Crystal; Space group; Functional; Magnetic moment [μB/atom]
hexagonal Sc2NbNi9; No. 194; r²SCAN; 0.00
MoSBr; F-43m; r²SCAN+rVV10; 0.00